Simulation summary

| compound | symmetry | system | functional | remark | result |
|---|---|---|---|---|---|
| α-cristobalite SiO2(101) with a single-silanol density of 4.9 nm⁻² | - | band of the bend of OH bonded to Si (mixed with the Si-O stretch of OH bonded to Si; motion of the slab's own bonds; one mode per cell) at the reacting site before the step O-H* + SiH3(NiPr2) → O-SiH3* + HNiPr2, A_cell = 1.6 nm² | r2SCAN+rVV10 | not checked against measurements | IR intensity per cell with the field normal to the surface 2.2 km/mol |
| hydroxylated α-Al2O3(0001), with 15.3 bridging OH per nm² | - | reaction O-H* + Ni(acac)2 → O-Ni(acac)* + Hacac (first ligand exchange), 1.37 nm² cell | rev-vdW-DF2//r2SCAN+rVV10 | r2SCAN+rVV10 missed its lab check on barriers; a spin crossing wasn't calculated; a structure isn't fully relaxed | activation energy with respect to the adsorbed reactant 1.71 eV; overall energy barrier including desorption (largest rise from any state to a later one) 2.33 eV |
| gallium(III) nitride | - | Na-for-Ga substitution (Na_Ga), net charge: +1, number of unpaired electrons: 3 | DFT (r2SCAN) | - | distance between Na and its 3 nearest N neighbours 2.21 Å; Na–N distance (4th nearest N atom) 2.25 Å |
| perovskite SrTiO3 with 6 Ba for Sr and 6 Zr for Ti in 8 formula units | - | one quasi-random cell, stress-free, space group Cm | r2SCAN+rVV10 | not checked against measurements | avg. bond distance for Sr 2.818 Å; length of the shortest bond to any strontium atom 2.630 Å; effective number of nearest neighbors around Sr 10.6; maximum displacement of strontium atoms from their ideal sites 0.14 Å; avg. bond distance for Ba 2.894 Å; length of the shortest bond to any barium atom 2.694 Å |
| OH-terminated m-HfO2(-111) (terminal OH: 2.3 nm⁻², bridging OH: 2.3 nm⁻²) | - | C atom (in C7H12NOZr; bonded to 3 H and N; one of 2 alike) of the adsorbed product of the step O-Zr(C5H5)(NMe2)2* + H2O → O-Zr(C5H5)(NMe2)(OH)* + HNMe2 (earlier: ZrCp(NMe2)3 binds at O-H and loses NMe2 as HNMe2), adsorbed at a surface density of 0.76 × 10¹⁴ per cm² | PBEsol ΔSCF on r2SCAN+rVV10 geometries | its lab check passed, but had no case like this; the product may have lower forms | BE(C 1s) relative to E_vac of the surface prior to adsorption (single-line experimental calibration) 290.29 eV |
| bcc W Σ9 (114)[1-10] symmetrical tilt grain boundary containing Ni | - | solute in place of W, solute density per area 1.17 nm⁻² | DFT (r2SCAN) | - | d_min(Ni-W) 2.47 Å; Q_Bader of solute Ni -0.70 e; dilation normal to the GB plane relative to the clean GB -0.10 Å |
| RuTi | Pm-3m | Re on Ti's site, rich limits set by the pure elements or spontaneous vacancies, ignoring other compounds | optB86b-vdW on r2SCAN geometries | not checked against measurements; may not be converged with the cell's size | dissolution energy of Re from bulk Re (Ru-rich) 0.87 eV; dissolution energy of Re from bulk Re (Ti-rich) 2.40 eV |
| non-crystalline Si3N4 with surface concentrations [NH2] = 4.3 nm⁻² and [NH] = 4.3 nm⁻² | - | etch step (*N)SiF3 + HF(g) → *NH + SiF4(g) (HF breaking the last Si-N back bond, with a neighbouring group of the surface as the proton's relay; once the site has reacted with 2 HF; the site also has a dative bond to *NH2), reacting Si initially bonded to three F (1.61, 1.61, 1.63 Å) and two N (1.73, 2.15 Å), breaking the 1.73 Å bond, cell area 1.16 nm² | RPBE//r2SCAN+rVV10 | r2SCAN+rVV10 missed its lab check on barriers; a barrierless path may exist; a lower path may exist; its edge-sharing tetrahedra may be unusually reactive; one patch of a glass that a learned potential made; one site of one small amorphous model; the saddle covers only part of the step; the surface is metastable, as it has a lower form | reaction barrier measured from the adsorbed initial state 2.28 eV; transition-state energy relative to the separated reactants 1.75 eV; energy barrier for the back reaction from the adsorbed product complex 2.75 eV |
| adsorbate-free Mo(110) | - | band of the in-plane vibration of H bonded to three Mo (the higher in wavenumber of 2 such; one mode per cell) at the reacting site after the step AlHMe2 → AlMe2* + H*, A_cell = 1.1 nm² | rev-vdW-DF2 | not checked against measurements; the product may have lower forms | IR intensity per cell with the field normal to the surface 0.1 km/mol |
| Au | Fm-3m | Au migration by the vacancy mechanism, self-diffusion | optB86b-vdW on r2SCAN geometries | not checked against measurements | migration energy for three-dimensional diffusion 0.58 eV |
| 4H-SiC | P63mc | B on C's site next to Mg on Si's site, on the quasi-cubic site of C and the quasi-cubic site of Si, net spin 2 μB at charge +1 and 1 μB at charge 0, in a metastable form at charge 0 | HISS | one charge is never the lowest (negative U); such values missed their lab check | free-to-bound emission linewidth at 0 K (electron capture in charge state +1) 0.36 eV; emission linewidth at 0 K for hole capture by the 0 charge state 0.39 eV |
| non-crystalline In–Ga–Zn oxide with [In]:[Ga]:[Zn] = 2:1:2 | - | In atom (bonded to 6 O at 2.10 to 2.27 Å), no defects, quench #5 | DFT (r2SCAN) | such values missed their lab check, which had only other elements; a learned potential made the glass | indium-115 quadrupolar coupling C_Q 180 MHz; η (EFG) 0.72 |
| niobium metal | - | Sc at a substitutional site (Sc_Nb) | RPBE | the same calculation in PBEsol missed its lab check | one third of the trace of the isotropic elastic dipole tensor, Tr(P)/3 (positive if the defect expands the lattice) 4.4 eV |
| gaseous AsCl2(NiPr2) | - | name: dichloro(diisopropylamino)arsine | PBE0-D3(BJ)//ωB97X-D3(BJ) | not checked against measurements; the ion is at best metastable | AIE 7.84 eV |
| amorphous indium-zinc oxide (1:3 In:Zn) | - | O atom (bonded to 2 In and 2 Zn; 3.07 Å from the defect) at interstitial H (charge -1; as H on metal; nearest metals Zn at 1.6 Å, In at 1.9 Å, Zn at 2.4 Å, Zn at 3.1 Å and Zn at 3.4 Å) | DFT (r2SCAN) | not checked against measurements; a learned potential made the glass; usually not the lowest form at this charge; without the cell's charged background, about 0.2 eV higher per unit of positive charge; with the core hole its sign may differ | initial-state oxygen 1s core-electron binding energy minus its mean value in the film without defects -0.03 eV; initial-state oxygen 1s core-electron binding energy minus that of the same atom without the defect 0.03 eV |
| a single W adatom on two layers of pseudomorphic Cu on Ru(0001) | - | - | r2SCAN+rVV10 | the adatom is metastable, as it's lower once it enters or rearranges the surface; it's partly embedded in the top layer; functionals disagree on its spin; the added element's arrangement is assumed | shortest distance to an Cu atom at the most stable adsorption site 2.37 Å; had at the global-minimum site (zero at the clean surface's outermost atom) 0.95 Å; Bader charge at the lowest-energy site 0.38 e; magnitude of the adatom's Hirshfeld magnetic moment (spin only) at the lowest-energy site 2.30 μ_B |
| bare Si0.5Ge0.5(100), with buckled dimers (p(2×2)) | - | surface Ge atom (bonded to 2 Si and Ge, and to Hf of the adsorbate; 0.2 Å below the adsorbate-free surface's top heavy atom) beside intact adsorbed Hf(NMe2)4, coverage 0.82 per nm² | r2SCAN+rVV10 | one random arrangement of the alloy; a bond of the surface opens | shortest Ge–Si bond 2.43 Å; max. Ge-Si bond distance 2.46 Å; r(Ge-Ge) 2.48 Å; Ge–Hf bond length to the adsorbate 3.04 Å |
| decomposition of *RhH(PF3)4 to *RhH(PF3)3 and *PF3 on CO-modified Rh(111) (CO coverage 5.7 nm⁻²) | - | lateral cell area: 1.57 nm² | rev-vdW-DF2 | - | transition-state Rh–P bond length for the bond being broken 2.88 Å; magnitude of the TS imaginary frequency with the slab atoms held fixed 43 cm⁻¹; net atomic Bader charges summed over the adsorbate in the transition state -0.19 e; ZPE correction to the forward barrier -0.01 eV |
| reaction Ti(N(CH3)2)2Cl2* → Ti(N(CH3)2)Cl2* + N(CH3)2* on Al-terminated γ-TiAl(110) precovered with 3.7 CH3CH(CH2)CH3 per nm² | - | lateral cell area: 1.37 nm² | optB88-vdW//rev-vdW-DF2 | the same calculation in rev-vdW-DF2 missed its lab check on clean surfaces' barriers; the surface itself rearranges; the layer rearranges into a higher form than its reference, and a lower one may exist; may include a further rebuilding of the surface | activation energy from the adsorbed reactant 2.06 eV; saddle-point energy with respect to the gaseous reactant 1.28 eV |
| aluminum nitride | F-43m, no. 216 | cleavage along the (111) plane, complementary Al- and N-terminated surfaces, initial interplanar distance 1.89 Å at the cleavage plane | PBEsol on rescaled r2SCAN geometries | not checked against measurements | maximum traction under rigid separation (estimated at the r2SCAN peak-traction opening) 52.5 GPa |
| bis(ethylcyclopentadienyl)ruthenium(II) on the clean Ti(0001) surface | - | adsorbed without dissociation, 0.84/nm² | r2SCAN+rVV10 | partly dissociated, with a bond stretched by over 18%; may include a change of the slab's magnetic state; the slab's magnetism is unchecked; the slab's magnetism is probably much exaggerated; at best metastable, as a reacted form is lower in r2SCAN+rVV10 | shortest adsorbate–surface Ru–Ti distance 2.37 Å; largest change in Ru-C bond length on adsorption 1.887 Å; largest C-C bond length change upon adsorption 0.157 Å; largest change in C-H bond length on adsorption 0.050 Å |
| non-crystalline In–Ga–Zn oxide with [In]:[Ga]:[Zn] = 1:4:1 | - | O atom (bonded to 1 In, 2 Ga and 1 Zn at 1.93 to 2.27 Å), no defects, quench #4 | HSE06 on r2SCAN geometries | such values missed their lab check; a learned potential made the glass | oxygen-17 quadrupolar coupling C_Q 2.38 MHz |
| ZnTe (F-43m) with a substitutional bromine concentration of 1.1×10²¹ cm⁻³ (6.25% of the tellurium sublattice) | - | ordered neutral dopants, r2SCAN+rVV10 lattice parameters of the pristine host, spin-orbit coupling neglected | TASK on r2SCAN geometries | not checked against measurements | Ec(L) − E_CBM in the undoped host 0.263 eV; Δ(EL − Ec) of the L conduction valley on doping 0.193 eV |
| rutile germania | - | defect pair of a N-for-O substitution and a N-for-O substitution (N_O–N_O), lowest formation energy configuration for each q | DD-r2SCAN | not checked against measurements | V_rel (q = -1, EF = VBM) 4.9 Å3; relaxation volume of the defect with charge -1, electron chemical potential at the CBM -3.4 Å3 |
| hydroxylated monoclinic ZrO2(001), with 7.5 bridging OH per nm² | - | reaction O-Ti(NMe2)3* + H2O → O-Ti(NMe2)2(OH)* + HNMe2 (co-reactant's ligand exchange; following O-H* + Ti(NMe2)4 → O-Ti(NMe2)3* + HNMe2; the grafted Ti is bonded to two O and one OH of the surface), lateral cell size 1.07 nm² | r2SCAN+rVV10 | - | ZPE contribution to Ea (from the adsorbed state) -0.11 eV; zero-point energy of the transition state relative to that of the isolated reactants 0.00 eV; zero-point energy correction to the adsorption energy before reaction 0.11 eV; ZPE(separated products) − ZPE(separated reactants) 0.07 eV |
| bare Ir(111) | - | band of the antisymmetric C-H stretch of CH3 bonded to N (the highest in wavenumber of 3 such; one mode per cell) at the reacting site after the step Hf(NMe2)4 → Hf(NMe2)3* + NMe2*, 1.0 nm² cell | r2SCAN+rVV10 | not checked against measurements; the product may have lower forms | IR intensity per cell with the field normal to the surface 0.4 km/mol |
| rutile SnO2 | P42/mnm | Sc on Sn's site, net spin 1 μB at charge 0 and 0 μB at charge -1 | HISS | the carrier changes its orbital on the way; such barriers missed their lab check, and real ones can be far lower | classical e⁻ capture barrier (CCD curve crossing, q_initial = 0) 0.33 eV; nonradiative electron capture barrier in the Marcus approximation, charge state 0 before capture 0.36 eV; hole capture barrier from Marcus theory (initial charge state -1) 0.01 eV |
| amorphous indium-gallium oxide (2:1 In:Ga) | - | Ga atom (bonded to 4 O at 1.85 to 1.92 Å), no defects, quench #5 | DFT (r2SCAN) | such values missed their lab check; a learned potential made the glass | ⁷¹Ga QCC (C_Q) 18.7 MHz; η (EFG) 0.42 |
| CoSi2 | Fm-3m | interstitial Ta next to a vacancy of Co, in a hole beside the vacant site | PBEsol + defect scattering theory | not checked against measurements; probably only metastable against splitting into two defects | specific residual resistivity (dilute limit) 18.6 μΩ cm per at.% |
| the gas-phase addition Mo((CH3)3CN)2Cl2 + SiH4 → Mo((CH3)3CNH)((CH3)3CN)(SiH3)Cl2 | - | - | ωB97X-D3(BJ) | - | product H-Si distance for the bond that was broken 3.48 Å; MBO(H···Si) for the cleaved bond in the product 0.00; product Mo-Si bond length (bond formed by the reaction) 2.52 Å; Mayer bond index for the Mo-Si bond formed in the product 0.90; product H-N bond length (bond formed by the reaction) 1.01 Å; Mayer bond index for the H-N bond formed in the product 0.95 |
| non-crystalline In–Ga–Zn oxide with [In]:[Ga]:[Zn] = 5:1:6 | - | In atom (bonded to 5 O and 1 H; to 6 O without the defect; 1.81 Å from the defect) at an O vacancy holding one H (charge -1; as H on metal; the missing O was bonded to 2 In and 2 Zn; nearest metals Zn at 2.0 Å, In at 2.0 Å, Zn at 2.2 Å, In at 2.4 Å and Zn at 3.1 Å) | DFT (r2SCAN) | such values missed their lab check, which had only other elements; a learned potential made the glass; it may ionize in a larger cell; metals trap two of the electrons, and in HSE06 such forms are almost never as stable as charge +1 | indium-115 quadrupolar coupling C_Q -321 MHz; η (EFG) 0.35 |
| adsorbate-free Cu(111) | - | Cl atom (in a molecule with no bond to the surface; bonded to Si; one of 3 alike) of intact adsorbed Si(nPr)Cl3, adsorbed at a surface density of 1.14 × 10¹⁴ per cm² | r2SCAN+rVV10 | at best metastable, as a reacted form is lower | r(Cl-Si) 2.05 Å; height along the surface normal, measured from the adsorbate-free slab's topmost heavy atom 3.1 Å |